First-principles data

TASK gives an ultrathin sheet of PH4Br (P4/nmm) (thickness 1 layer) an E_vac − E_CBM of 0.93 eV.

r2SCAN+D4 gives As2SSe2 (C2/m) a median optical transition energy of 2.454 eV.